{"compound": "adsorbed Ir(CH₂CHCH₂)₃ on Ir(111) with preadsorbed CH₃C at 5.0 per nm²", "system": "slab area 1.61 × 10⁻¹⁴ cm² per cell", "method": "rev-vdW-DF2", "remark": "this method missed its lab check on clean surfaces", "binding energy to the surface (negative if bound) [eV]": -0.63}
{"compound": "amorphous SiO2 with 4.1 OH per nm²", "system": "reaction O-H* + O-Co(iPr-amd)* → (O)2Co* + HiPr-amd (later ligand exchange; following O-H* + Co(iPr-amd)2 → O-Co(iPr-amd)* + HiPr-amd; the grafted Co is bonded to one O of the surface; iPr-amd = N,N'-diisopropylacetamidinato), 1.45 nm² cell", "method": "r2SCAN+rVV10", "remark": "one patch of a glass that a learned potential made; the reference surface isn't in its lowest form", "TS distance between the H and N atoms that become bonded [Å]": 1.52, "TS distance between the Co and O atoms that become bonded [Å]": 2.14, "d(O–H) at the TS (bond cleaved) [Å]": 1.06, "TS bond length of the shorter of the two Co–N bonds that are cleaved [Å]": 1.92, "TS bond length of the longer of the two Co–N bonds that are cleaved [Å]": 2.25, "lower bound on the size of the imaginary frequency along the reaction coordinate at the TS [cm⁻¹]": 151}
{"compound": "ScAl", "space_group": "Pm-3m", "system": "free-standing 1.07 nm thick (111) film, 11 atomic layers, both faces Al-terminated, 300 K, current along [1-21]", "method": "RPBE on rescaled r2SCAN geometries", "remark": "not checked against measurements", "width-normalized ballistic conductance at ΔEF = -0.2 eV [G₀/nm]": 3.52, "width-normalized ballistic conductance at ΔEF = -0.1 eV [G₀/nm]": 3.75, "width-normalized ballistic conductance at ΔEF = +0.1 eV [G₀/nm]": 3.69, "width-normalized ballistic conductance at ΔEF = +0.2 eV [G₀/nm]": 1.89}
{"compound": "protolysis reaction MoBr₄(g) + (CH₃)₂NNH₂(g) → Mo(CH₃N(CH₃)NH)Br₃(g) + HBr(g)", "method": "ωB97X-D3(BJ)", "triplet-path activation entropy from the free reactants (298 K, 1 bar) [J/(mol K)]": -180.9, "ΔE_ZPE (triplet TS minus separated reactants) [kJ mol⁻¹]": -6.6}